Simulation summary

Compound & Symmetry & Functional & Result \\
\hline
TlAcTe2 & R-3m & r2SCAN+rVV10 & Te 5s orbital occupancy per atom 1.7; barycentre of the filled part of the Te 5s band referenced to the valence band edge E$_{v}$ -10.33 eV; Te 5p orbital occupancy per atom 4.5; barycentre of the filled part of the Te 5p band referenced to the valence band edge E$_{v}$ -1.88 eV \\
orthorhombic ScCrCo$_{2}$Sb$_{2}$ & Pmn2$_{1}$ & DFT-r2SCAN & bulk modulus B 97 GPa \\
UTcS3 & Pnma & DFT-r2SCAN & average U Bader charge 2.04 e; average Tc Bader charge 0.88 e; average S Bader charge -0.97 e \\
La5Sn2Ge2 & Cmce & DFT-r2SCAN & unscreened plasma frequency 1.05 eV; v$_{F}$,rms 1.97 ×10⁵ m/s; ρ·λ 101 ×10⁻¹⁶ Ω m²; minimum plasma energy ħω_p 0.65 eV; largest principal plasma frequency 1.26 eV; ρ × λ (best axis) 78.0 ×10⁻¹⁶ Ω m² \\
SrMg2Au & Cmcm & DFT-r2SCAN & average Bader volume per Sr atom 22.2 Å^3; average Bader volume per Mg atom 15.9 Å^3; average Bader volume per Au atom 50.6 Å^3 \\
rhombohedral MnPd$_{6}$Au$_{12}$ & R-3 & DFT-r2SCAN & Mn 3d PDOS at E$_{F}$ (states/eV/Mn atom) 0.14; Pd 4d PDOS at E$_{F}$ (states/eV/Pd atom) 0.25; Au 5d PDOS at E$_{F}$ (states/eV/Au atom) 0.081 \\
monoclinic Ba$_{2}$LaIn$_{2}$Sb$_{4}$ & C2/m & r2SCAN+rVV10 & unscreened plasma energy of the conduction electrons 2.13 eV; smallest principal value of unscreened ħω_p 1.24 eV; energy of the lowest plasmon mode 11.15 eV; fraction of incident sunlight absorbed by an opaque specimen 60 %; daylight transmittance of a 10 nm film 32 %; hyperbolic bandwidth 0.00 eV \\
CuZn4 & Cm & DFT-r2SCAN & reflectance at 450 nm 66 %; reflectance at 550 nm 63 %; reflectance at 633 nm 74 %; reflectance at 650 nm 74 % \\
monoclinic Hg$_{2}$PCl$_{2}$ & C2/m & r2SCAN+rVV10 & bulk/shear modulus ratio 3.37; longitudinal speed of sound 3.38 km/s; S-wave velocity V$_{S}$ 1.56 km/s; average sound velocity 1.76 km/s; Debye temperature (Θ$_{D}$) 183 K; theoretical minimum κ$_{L}$ 0.44 W/m-K \\
ZrMn4P2 & P42/mnm & DFT-r2SCAN & ρ × λ (worst axis) 28.9 ×10⁻¹⁶ Ω m² \\
orthorhombic Ba$_{3}$Ca$_{4}$Sn$_{4}$ & Immm & DFT-r2SCAN & VB1–VB2 splitting 0.03 eV \\
monoclinic Tb(OH)$_{2}$Cl & P2$_{1}$/m & DFT-r2SCAN & Cl 3p orbital occupancy per atom 5.5; barycentre of the filled part of the Cl 3p band referenced to the valence band edge E$_{v}$ -1.39 eV \\
orthorhombic NbWO$_{4}$ & Cmmm & r2SCAN+U & E above hull 66 meV atom⁻¹; ρ$_{calc}$ 7.88 g/cm^3 \\
CaFe2O2(AsO4)2 & C2/m & r2SCAN+U & V/N 12.2 Å3/atom \\
Zn4B6O12S & I-43m & DFT-r2SCAN & average electron effective mass 0.52 m_0 \\
Mo2CrFe3 & R-3m & DFT-r2SCAN & average Mo Bader charge 0.25 e; average Cr Bader charge 0.28 e; average Fe Bader charge -0.26 e \\